{"formula": "ferroelectric orthorhombic HfO2", "case": "Al_Hf, N↑ − N↓ equivalent to 1 μB at q = 0 and 0 μB at q = -1", "xc": "HISS + one-dimensional multiphonon theory with HSE06 coupling", "remark": "the same atoms are lower as another defect; near or past the s-wave limit, so it only shows fast capture; such values missed their lab check badly, and real capture can be far faster", "hole capture cross-section σp at room temperature via direct multiphonon emission, defect charge q = -1 before capture [cm²]": 3.5e-13}
{"formula": "α-GaN", "case": "Ca_Ga–Va_Ga, N↑ − N↓ equivalent to 0 μB at q = 0 and 1 μB at q = -1", "xc": "DD-r2SCAN + one-dimensional multiphonon theory with HSE06 coupling", "remark": "a lower electronic state was found; such values missed their lab check badly, and real capture can be far faster", "electron capture cross-section σn at room temperature via direct multiphonon emission, defect charge q = 0 before capture [cm²]": 1.3e-16}
{"formula": "diamond cubic Si", "sg": "Fd-3m", "case": "Sb on Si's site next to Te on Si's site, net spin 0 μB at charge +1 and 1 μB at charge 0", "xc": "DD-r2SCAN + one-dimensional multiphonon theory with HSE06 coupling", "remark": "it has rearranged away from the named sites; depends on the cell's size; from an extrapolated curve; near or past the s-wave limit, so it only shows fast capture; such values missed their lab check badly, and real capture can be far faster", "electron capture cross-section σn at room temperature via direct multiphonon emission, defect charge q = +1 before capture [cm²]": 4.4e-14}
{"formula": "4H-SiC", "case": "N_C–N_i, at the k site of the C sublattice, magnetization 1 μB (charge state +1) and 0 μB (charge state 0), metastable geometry in charge state 0", "xc": "HSE06 + one-dimensional multiphonon theory", "remark": "it has rearranged away from the named sites; the carrier changes its orbital on the way; from an extrapolated curve; such values missed their lab check badly, and real capture can be far faster", "hole capture cross-section σp at room temperature via direct multiphonon emission, defect charge q = 0 before capture [cm²]": 3.5e-15, "hole capture cross-section σp at 150 K via direct multiphonon emission, defect charge q = 0 before capture [cm²]": 5e-15, "hole capture cross-section σp at 450 K via direct multiphonon emission, defect charge q = 0 before capture [cm²]": 2.8e-15, "direct multiphonon hole capture coefficient at room temperature for the defect in charge state 0 [cm³/s]": 3.2e-08, "activation energy of the hole capture cross section near 300 K for charge state 0 [eV]": -0.01}
{"formula": "α-Al2O3", "sg": "No. 167", "case": "Y_Al–Va_O, total magnetic moment 0 μB for q = +2 and 1 μB for q = +1, metastable configuration at q = +1", "xc": "HSE06 + one-dimensional multiphonon theory", "remark": "other routes probably dominate; such values missed their lab check badly, and real capture can be far faster", "electron capture cross-section σn at room temperature via direct multiphonon emission, defect charge q = +2 before capture [cm²]": 1.7e-23, "electron capture cross-section σn at 150 K via direct multiphonon emission, defect charge q = +2 before capture [cm²]": 7.6e-24, "electron capture cross-section σn at 450 K via direct multiphonon emission, defect charge q = +2 before capture [cm²]": 1.1e-22, "electron capture coefficient Cn at room temperature by direct multiphonon capture, initial charge state +2 [cm³/s]": 3.1e-16, "Ea of the electron capture cross section around 300 K, defect initially in charge state +2 [eV]": 0.08}